Calculated properties

crystal & system & functional & remark & result \\
\hline
aqueous equilibrium [GeCl2(OH)2(H2O)] + Cl⁻ + H⁺ ⇌ [GeCl3(OH)] + 2 H2O & - & ωB97M-V/SMD//B3LYP-D4 with no outer waters and a literature proton hydration energy & not checked against measurements, and ωB97M-V/SMD's mean absolute error on binding constants is 8.1 log units & log10 of the equilibrium constant at 25 °C 4.1; standard Gibbs energy of reaction at 25 °C -23.2 kJ/mol \\
the aqueous equilibrium [SiF3(OH)3]²⁻ + HF ⇌ [SiF4(OH)2]²⁻ + H2O & - & r2SCAN-D4/SMD//B3LYP-D4 with no outer waters & not checked against measurements, and ωB97M-V/SMD's mean absolute error on binding constants is 8.1 log units & log10 of the equilibrium constant at 25 °C 12.5 \\
exchange reaction H₂O₂ + [NbO(OH)₄(H₂O)]⁻ ⇌ H₂O + [NbO(O₂)(OH)₂(H₂O)₂]⁻ in aq. solution & ligand, in any protonation state: peroxide & ωB97M-V/SMD//B3LYP-D4 with 12 explicit outer waters & not checked against measurements, and ωB97M-V/SMD's mean absolute error on binding constants is 1.8 log units & log10 of the equilibrium constant at 25 °C 7.3; standard Gibbs energy of reaction at 25 °C -41.4 kJ/mol \\
the aqueous equilibrium [Ru(OH)4(H2O)2] + HF ⇌ [RuF(OH)3(H2O)2] + H2O & - & ωB97M-V/C-PCM//B3LYP-D4 with no outer waters & not checked against measurements, and ωB97M-V/SMD's mean absolute error on binding constants is 8.1 log units & log10 of the equilibrium constant at 25 °C 7.4 \\
formation of [Ti(C₃H₄O₃)(OH)₂(H₂O)₂] from [Ti(OH)₄(H₂O)₂] and C₃H₆O₃ in aqueous solution with release of 2 H₂O & ligand, in any protonation state: L-lactate & ωB97M-V/SMD//B3LYP-D4 with 12 explicit outer waters plus a DLPNO-CCSD(T) correction found without them & not checked against measurements, and ωB97M-V/SMD's mean absolute error on binding constants is 1.8 log units & log10 of the equilibrium constant at 25 °C 16.0 \\
exchange reaction H₄SiO₄ + [WO₃(OH)]⁻ ⇌ H₂O + [WO₃(H₃SiO₄)]⁻ in aq. solution & ligand, in any protonation state: silicate & ωB97M-V/SMD//B3LYP-D4 with no outer waters & not checked against measurements, and ωB97M-V/SMD's mean absolute error on binding constants is 8.1 log units & log10 of the equilibrium constant at 25 °C 0.8; standard Gibbs energy of reaction at 25 °C -4.4 kJ/mol \\
the aqueous equilibrium [NbO(OH)4(H2O)]⁻ + C2H5NO2 ⇌ [NbO(C2H4NO2)(OH)3]⁻ + 2 H2O & ligand, in any protonation state: glycinate & PBE0-D3(BJ)/SMD//B3LYP-D4 with no outer waters & not checked against measurements, and ωB97M-V/SMD's mean absolute error on binding constants is 8.1 log units & log10 of the equilibrium constant at 25 °C 6.2 \\